Simulation summary

At the r²SCAN+rVV10 level, HF/SnO₂(110) (rutile, 3.1 molecules nm⁻² adsorbed on the clean surface) (in-plane supercell area: 1.29 nm2) (remark: from a provisional projection; sensitive to the slab's thickness) shows a mean ICOHP of the intact Sn–O back bonds before modification, for surface Sn bonded to 1 F of the added atoms of -5.00 eV and a ⟨ICOHP⟩ of intact Sn–O backbonds, after modification, surface Sn with 1 added F of -4.54 eV.